First-principles data

Pd7Pt5 [Cm], neutral missing Pt atom (V_{Pt}) (site 2 of 5), supercell size: 36 atoms by HSEsol => density of states within about 0.4 eV of the Fermi energy 1.167 states/eV per atom
Nb4TiC4 [I4/m], O atom occupying a C lattice site (O_{C}), 1-in-16 replacement by r²SCAN+D3(BJ)-ATM => density of states within about 0.4 eV of the Fermi energy 0.413 states/eV per atom